Calculated properties

formula & symmetry & system & theory & remark & vacuum work function [eV] \\
\hline
Ag5Al4 & I4/mmm & (100) surface, 8.7 Å film & vdW-DF-cx & doubtful & 4.05 \\
TiNbVIr & F-43m & (110) surface, 8.7 Å film & HSE12s & - & 4.52 \\
(001) NiCo5Mn6 surface & Immm & 6.0 Å thin film & r2SCAN+rVV10 & - & 4.50 \\
(001) B19 RhMo surface & Pmma & 4.8 Å thin film & DFT-HSE06 & - & 5.06 \\
(001) Sn4AuNi surface & P2_1/c & 13.2 Å thin film & DFT-PBEsol & - & 4.32 \\
(110) Ga4Rh5Ta surface & P4/mmm & 6.2 Å thin film & DFT-HSE06 & - & 4.59 \\
TaRh2Al & I4/mmm & (100) surface, 8.1 Å film & DFT-r2SCAN & - & 4.65 \\
(101) Ag3Pt2 surface & I4/mmm & 8.3 Å thin film & DFT-PBEsol & - & 4.83 \\
(110) RhRu4Sc5 surface & P4/mmm & 6.7 Å thin film & DFT-r2SCAN & - & 4.24 \\
(10-10) Pt3SrSi2 surface & P6_3/mmc & 7.2 Å thin film & SCAN+rVV10 & - & 4.49 \\
In2SbSe & P4/mmm & (110) surface, 8.9 Å film & DFT (LDA) & doubtful & 4.58 \\
(111) Al2Hf6N surface & Fm-3m & 20.1 Å thin film & TM & - & 4.31 \\
Au2GaSn2 & Cmc21 & (010) surface, 13.0 Å film & vdW-DF-cx & - & 4.11 \\
(110) AuPdYMg surface & F-43m & 9.6 Å thin film & DFT-HSE06 & - & 3.25 \\
(10-10) AlIn2La6 surface & P-62m & 7.3 Å thin film & HSE12s & - & 3.00 \\
Sb2SeTe2 & - & neutral Te on the Sb site (Te_Sb) (next to 2 Se and 4 Te) in a sheet, cell size N_atoms = 20 & DFT-r2SCAN & - & 4.64 \\